Computed values

When Sr2InAlO5 [Cmc21, #36] is calculated with r²SCAN, the mean Sr Bader volume is 16.1 Å3, the mean In Bader volume is 12.1 Å3, the mean Al Bader volume is 3.7 Å3 and the mean O Bader volume is 15.2 Å3.
We ran r²SCAN on Ca2Ir3AgGe4 [P-4m2, #115] and found that its mean Ca Bader volume is 13.4 Å3, its mean Ir Bader volume is 24.7 Å3, its mean Ag Bader volume is 18.8 Å3 and its mean Ge Bader volume is 16.5 Å3.
We ran r2SCAN+rVV10 on RbLiSr2I6 [R3, #146] and found that its mean Rb Bader volume is 29.4 Å3, its mean Li Bader volume is 4.6 Å3, its mean Sr Bader volume is 20.8 Å3 and its mean I Bader volume is 58.3 Å3.
When LiBiSn2Se4 [P2/m, #10] is calculated with r2SCAN+rVV10, the mean Li Bader volume is 4.2 Å3, the mean Bi Bader volume is 24.1 Å3, the mean Sn Bader volume is 22.8 Å3 and the mean Se Bader volume is 32.3 Å3.
When La2ScSi2 [Immm] is calculated with r²SCAN, the mean La Bader volume is 25.9 Å3, the mean Sc Bader volume is 17.5 Å3 and the mean Si Bader volume is 29.8 Å3.
We ran r²SCAN on Cu2GaAlSe2S2 [C2] and found that its mean Cu Bader volume is 14.5 Å3, its mean Ga Bader volume is 13.5 Å3, its mean Al Bader volume is 5.8 Å3, its mean Se Bader volume is 29.8 Å3 and its mean S Bader volume is 26.2 Å3.
We ran r²SCAN on Sr2Cu2Zn15 [R-3m, #166] and found that its mean Sr Bader volume is 18.2 Å3, its mean Cu Bader volume is 15.0 Å3 and its mean Zn Bader volume is 16.1 Å3.
When Sc7Sb2Te2 [Imm2] is calculated with r²SCAN, the mean Sc Bader volume is 15.1 Å3, the mean Sb Bader volume is 39.8 Å3 and the mean Te Bader volume is 38.6 Å3.
When Sr3NiInO6 [P21/c, #14] is calculated with r2SCAN+U, the mean Sr Bader volume is 15.9 Å3, the mean Ni Bader volume is 7.6 Å3, the mean In Bader volume is 13.0 Å3 and the mean O Bader volume is 13.5 Å3.
We ran r²SCAN on Zr3Au2Al7 [R-3m, #166] and found that its mean Zr Bader volume is 17.1 Å3, its mean Au Bader volume is 27.2 Å3 and its mean Al Bader volume is 14.7 Å3.
When Mg3Cr2Si3O12 [Ia-3d, #230] is calculated with r2SCAN+U, the mean Mg Bader volume is 5.1 Å3, the mean Cr Bader volume is 7.3 Å3, the mean Si Bader volume is 2.8 Å3 and the mean O Bader volume is 13.1 Å3.
We ran r²SCAN on Mg2Ni3Ge2 [R3m, #160] and found that its mean Mg Bader volume is 5.3 Å3, its mean Ni Bader volume is 15.3 Å3 and its mean Ge Bader volume is 20.2 Å3.
We ran r²SCAN on Y2Cu [C2/m, #12] and found that its mean Y Bader volume is 23.9 Å3 and its mean Cu Bader volume is 29.0 Å3.
We ran r²SCAN on V3CrMn4 [P4/mmm, #123] and found that its mean V Bader volume is 11.9 Å3, its mean Cr Bader volume is 13.4 Å3 and its mean Mn Bader volume is 14.9 Å3.
When Sr3Ag2Sn4 [C2/m, #12] is calculated with r²SCAN, the mean Sr Bader volume is 21.5 Å3, the mean Ag Bader volume is 29.5 Å3 and the mean Sn Bader volume is 37.6 Å3.
When Ba2MnV2O8(OH) [P21/m, #11] is calculated with r2SCAN+U, the mean Ba Bader volume is 23.3 Å3, the mean Mn Bader volume is 7.9 Å3, the mean V Bader volume is 7.4 Å3, the mean O Bader volume is 14.9 Å3 and the mean H Bader volume is 1.5 Å3.
When PdInSn2 [P21/m, #11] is calculated with r²SCAN, the mean Pd Bader volume is 20.8 Å3, the mean In Bader volume is 22.9 Å3 and the mean Sn Bader volume is 23.9 Å3.
When NaPbVF6 [P-31c, #163] is calculated with r2SCAN+U, the mean Na Bader volume is 7.9 Å3, the mean Pb Bader volume is 22.6 Å3, the mean V Bader volume is 7.7 Å3 and the mean F Bader volume is 16.2 Å3.
When Mn2Co4GaAl [P4/mmm, #123] is calculated with r²SCAN, the mean Mn Bader volume is 10.4 Å3, the mean Co Bader volume is 13.4 Å3, the mean Ga Bader volume is 11.6 Å3 and the mean Al Bader volume is 5.3 Å3.
When Fr2RbTaPo4 [I-42m] is calculated with r2SCAN+rVV10, the mean Fr Bader volume is 46.5 Å3, the mean Rb Bader volume is 32.7 Å3, the mean Ta Bader volume is 21.1 Å3 and the mean Po Bader volume is 61.0 Å3.
When LaSc3Al8 [R3m, #160] is calculated with r²SCAN, the mean La Bader volume is 22.8 Å3, the mean Sc Bader volume is 13.3 Å3 and the mean Al Bader volume is 21.0 Å3.
We ran r²SCAN on Sr4Cu2Au5 [P2/m, #10] and found that its mean Sr Bader volume is 19.2 Å3, its mean Cu Bader volume is 21.3 Å3 and its mean Au Bader volume is 31.4 Å3.
When K3Pt2S4 [Cmcm, #63] is calculated with r2SCAN+rVV10, the mean K Bader volume is 21.7 Å3, the mean Pt Bader volume is 25.3 Å3 and the mean S Bader volume is 29.6 Å3.
When RhSnAs [P21/c, #14] is calculated with r²SCAN, the mean Rh Bader volume is 18.6 Å3, the mean Sn Bader volume is 21.3 Å3 and the mean As Bader volume is 20.2 Å3.
When La2CuSb4 [P-4m2] is calculated with r2SCAN+rVV10, the mean La Bader volume is 22.8 Å3, the mean Cu Bader volume is 15.5 Å3 and the mean Sb Bader volume is 33.0 Å3.
We ran r²SCAN on Hf2MnFe [P4/mmm, #123] and found that its mean Hf Bader volume is 15.6 Å3, its mean Mn Bader volume is 18.0 Å3 and its mean Fe Bader volume is 18.4 Å3.
When HfTi4Bi4 [I4/m, #87] is calculated with r²SCAN, the mean Hf Bader volume is 19.4 Å3, the mean Ti Bader volume is 13.7 Å3 and the mean Bi Bader volume is 36.3 Å3.
When La2Ir2Al [Immm, #71] is calculated with r²SCAN, the mean La Bader volume is 21.7 Å3, the mean Ir Bader volume is 28.7 Å3 and the mean Al Bader volume is 11.1 Å3.
When Ru5Ir3 [Pmm2, #25] is calculated with r²SCAN, the mean Ru Bader volume is 13.2 Å3 and the mean Ir Bader volume is 14.6 Å3.
When Ti2Ta2Rh [I4/mmm, #139] is calculated with r²SCAN, the mean Ti Bader volume is 10.7 Å3, the mean Ta Bader volume is 19.5 Å3 and the mean Rh Bader volume is 21.5 Å3.
When MgRuB [Fddd, #70] is calculated with r²SCAN, the mean Mg Bader volume is 6.1 Å3, the mean Ru Bader volume is 21.4 Å3 and the mean B Bader volume is 11.6 Å3.
When RbAuI6 [P-1] is calculated with r2SCAN+rVV10, the mean Rb Bader volume is 30.1 Å3, the mean Au Bader volume is 25.1 Å3 and the mean I Bader volume is 45.1 Å3.